FeNi3O4 in #221 by PBE (remark: not the ground state; doubtful) -> DOS within ~0.4 eV of EF 0.820 states/eV per atom, spin polarization near the Fermi level -61.14 %
NbAsP in #12, Nb_{P}[0] defect, 36 atoms per supercell by r2SCAN -> DOS within ~0.4 eV of EF 0.193 states/eV per atom
hcp osmium, Ru_{Os} defect, substituted fraction x = 1/36 by PW91 -> DOS within ~0.4 eV of EF 0.575 states/eV per atom
Ba2TiNbO6 in #65, N_{O} defect (next to 2 Ti), substituted fraction x = 1/18 by PBEsol -> DOS within ~0.4 eV of EF 0.181 states/eV per atom
PbSiGe2 in #156, Va_{Pb}[0] defect (next to 4 Ge), 32 atoms per supercell by LDA -> DOS within ~0.4 eV of EF 0.287 states/eV per atom
W2MoReS8 in #25, Mo_{i}[0] defect, 24 atoms per supercell by r2SCAN -> DOS within ~0.4 eV of EF 0.295 states/eV per atom
TiNbSiGe in Cm, neutral H interstitial, 32-atom cell by PBE -> DOS within ~0.4 eV of EF 0.493 states/eV per atom
LaRuSi in #129, Sb_{Si} defect, substituted fraction x = 1/8 by PBE -> DOS within ~0.4 eV of EF 0.690 states/eV per atom
Si2Ge5C in #156, Va_{C}[0] defect, 32 atoms per supercell by PBEsol -> DOS within ~0.4 eV of EF 0.151 states/eV per atom
TiW4Ru5 in #123, Ta_{W} defect (site 1 of 2), 12.5% Ta doping by r2SCAN -> DOS within ~0.4 eV of EF 0.837 states/eV per atom
Cr5Te8 in #164, vanadium incorporated on the chromium sublattice (site 2 of 3), 20% V doping by LDA -> DOS within ~0.4 eV of EF 0.530 states/eV per atom, spin polarization near the Fermi level 57.20 %, total spin moment ms of the cell 12.79 μ_B, maximum local spin moment 2.878 μ_B
Ge2SiC in #160, Ga_{Si} defect, substituted fraction x = 1/7 by GFN1-xTB (tight binding) -> DOS within ~0.4 eV of EF 0.186 states/eV per atom
ordered NiGe0.5Si0.5 in #26, Co_{Si} defect, 12.5% Co doping by PBE -> DOS within ~0.4 eV of EF 0.388 states/eV per atom, spin polarization near the Fermi level -21.00 %, total spin moment ms of the cell 2.014 μ_B, maximum local spin moment 1.729 μ_B
YPtGa3 in I-4m2, neutral Pt-on-Ga antisite (5-fold site), 25-atom cell by PBEsol -> DOS within ~0.4 eV of EF 0.433 states/eV per atom
NiCoSi4 in R-3m, Au substituting for Ni, 1 in 4 by LDA -> DOS within ~0.4 eV of EF 0.209 states/eV per atom
alpha-elemental magnesium by PBEsol -> DOS within ~0.4 eV of EF 0.393 states/eV per atom